Computed values

Calculations on a free-standing (101) film of 2 cation layers cut from tetragonal (P42/nmc) HfO2 (indexed on a 3.6 × 3.6 × 5.2 Å cell, with 4 H2O taken up on each face per 45 Å² cell) with one-shot HSE06 on r²SCAN+rVV10 orbitals and geometries (remark: the same calculation in r2SCAN+rVV10 missed its lab check; it may have no barrier to the lower form; only metastable) yield a surface energy γ (mean of both faces, relative to the crystal and free H2O at 0 K) of -0.2 J m⁻² and an average adsorption energy E<sub>ads</sub> per H<sub>2</sub>O molecule, referenced to the clean slab (negative if favourable) of -0.943 eV.
With PBEsol on r²SCAN+rVV10 geometries, we obtain for a freestanding (110)-oriented tetragonal Hf<sub>0.5</sub>Zr<sub>0.5</sub>O<sub>2</sub> (P42/nmc) thin film with a thickness of 6 cation layers (alternating Hf/Zr planes, NH replacing O at a coverage of 2 per 26 Å² per side, indexed to a 3.6 × 3.6 × 5.2 Å cell) (remark: not checked against measurements; it may have no barrier to the lower form; only metastable) a surface energy γ (mean of both faces, relative to the crystal and free NH3 and H2O at 0 K) of 2.8 J m⁻², a total energy referenced to the monoclinic (P21/c) bulk crystal and isolated NH<sub>3</sub> and H<sub>2</sub>O at T = 0 K of 874.6 meV per cation and a total-energy change per substitution of NH for O on the bare film, with uptake of NH<sub>3</sub> and release of H<sub>2</sub>O (negative when energetically favoured) of 0.779 eV.